Calculated properties

formula; symmetry; theory; remark; bulk modulus K [GPa]
SnHfTe2; P4mm; rev-vdW-DF2; -; 40
ScPtIn2; Cmcm; PET-MAD-S 1.6 (machine-learned potential); -; 92
ThRh2B2C; I4/mmm; DFT (PBEsol); -; 237
AgAuCa4N2; Amm2; SevenNet-l3i5+D3(BJ) (machine-learned potential); -; 60
Ti4FeNi; Cmmm; EAM (force field); -; 123
RbNa2As; Pmmn; PET-MAD-S 1.6 (machine-learned potential); doubtful: it relaxed to a cell whose proportions differ from the given one's by over 8%; 16
Zn2MoTa2; P4/mbm; PET-OMAD-S (machine-learned potential); -; 199
YHf5N6; C2/m; PET-OMat-S (machine-learned potential); -; 235
InAl5Mn2Ba2; I4/mmm; r2SCAN meta-GGA; -; 69
VNbCSn; P-6m2; SevenNet-l3i5 (machine-learned potential); -; 172
SrCa3Ge2O8; Amm2; rigid-ion Morse (force field); -; 153
RhIrLa2Mg4; Amm2; PET-OMAD-S (machine-learned potential); -; 60
CoPtSn8; C222; MACE-MPA-0 (machine-learned potential); -; 63
Li3PTe4; Pmn21; r2SCAN meta-GGA; -; 21
InAl5As6; P31m; HSE06 hybrid DFT; -; 73
Cr4Mo3V2; P-3m1; DFT (PBEsol); -; 261